1. Cl2 V1 (space group C2/m, monoclinic): rVV10 lattice constant a 6.002 Å, lattice constant b 3.645 Å, lattice constant c 5.779 Å, density 3.203 g/cm³, mean distance to the nearest neighbour 2.484 Å, β of the conventional cell 91.72 °; vs measured: Cl2 V1 (P-3m1): density = 3.09 g/cm³ (293 K)
2. Cd1 Ga2 S4 (space group Fd-3m, cubic): B3LYP calculated smallest direct gap 3.070 eV; vs measured: Cd1 Ga2 S4 (thiogallate, I-4): smallest direct gap = 3.25 eV (300 K, forbidden transition, optical)